DFT results

| formula | symmetry | case | method | remark | result | lab value |
|---|---|---|---|---|---|---|
| chalcopyrite AgGaSe₂ | - | temperature: 300 | HSE | - | lattice thermal conductivity along c at 300 K by the Boltzmann equation in HSE06 1.15 W/(m K) | thermal conductivity 1 W/(m K) (single crystal, along c) |
| Ag₂Ga₂TeS₃ | C2, No. 5 | - | HSE | - | theoretical band gap 1.91 eV | - |
| Mg₅FeRh₆ | P4/mmm, No. 123 | - | r²SCAN | - | shear modulus 73 GPa; Young's modulus 186 GPa | - |
| Ag2BeSiSe4 | I-4 | - | HSE | - | theoretical least direct gap 2.44 eV | - |
| NbSeSCl₂ | P-1, No. 2 | - | r²SCAN+rVV10 | - | theoretical band gap 1.53 eV | - |
| PtSiSb | Pbca, No. 61 | - | r²SCAN | - | shear modulus 86 GPa; Young's modulus 212 GPa | - |
| BaZnBiAs | I4/mmm, No. 139 | (114) face | r²SCAN+rVV10 | - | work function 3.22 eV | - |
| MgAg3Sn | Cmcm | - | r²SCAN+rVV10 | - | theoretical band gap 0.00 eV | - |
| DyCu₄Zn₂ | I4/mmm, No. 139 | - | r²SCAN | - | bulk modulus 116 GPa | - |
| Ca₃SbN | Pm-3m, No. 221 | - | r²SCAN | - | formation energy -1.30 eV per atom | - |
| Si2BAs | I-42d | (112) surface | r²SCAN+rVV10 | - | surface energy 1.63 J/m² | - |
| SrZrO3 | Pnma | - | r²SCAN | - | formation energy -3.59 eV per atom | formation enthalpy -1778.2 kJ/mol, or -3.686 eV/atom (298 K) |
| Ca₃UN₄ | I4/mmm, No. 139 | - | HSE | - | theoretical band gap 2.59 eV | - |
| Ba₃Ru₂O₉ | R-3c, No. 167 | - | r²SCAN | - | density 6.26 g/cm³; energy above competing phases -18 meV/atom; cohesive energy 5.20 eV/atom; states at Fermi level 0.48 per eV per atom | - |
| Y₃Cu₃Sb₄ | I-43d, No. 220 | - | GGA-PBEsol | - | theoretical band gap 0.30 eV | - |
| SmCu₃Fe₄O₁₂ | Im-3, No. 204 | - | r²SCAN+U | 4f levels left out | theoretical least direct gap 0.99 eV | - |